- α-cristobalite SiO2(101) with 4.9 single silanols per nm², C atom (bonded to 3 H and C; one of 6 alike) of intact adsorbed Al(iBu)3, coverage 0.61 per nm²: r2SCAN ΔSCF on r2SCAN+rVV10 geometries (remark: not checked against measurements) core-level C 1s binding-energy shift (relative to C bonded to 3 H and C in gaseous Al(iBu)3, a mean over 6 such atoms) -0.70 eV, initial-state part of the C 1s shift (relative to C bonded to 3 H and C in gaseous Al(iBu)3, a mean over 6 such atoms) -0.15 eV, final-state (screening) part of the C 1s shift (relative to C bonded to 3 H and C in gaseous Al(iBu)3, a mean over 6 such atoms) -0.55 eV